DFT results

Calculations on B2 AlCo (biaxial ε∥ = +1%, (001) plane) with DFT-PBE yield a crystal density of 6.082 g/cm³, a mean NN distance of 2.479 Å, a shortest center-to-vertex distance in the Co coordination polyhedron of 2.479 Å, a first-shell Co bond distance (max.) of 2.479 Å and a strain perpendicular to the (001) plane of -0.767 %. Experimentally, unstrained AlCo (cubic, Pm-3m) has a density of 6.04 g/cm³ (theoretical density).